First-principles data

Within HISS, monoclinic CoHf₄Se₈ (space group C2/m) is found to have a net magnetic moment μ of 0.18 μB/atom.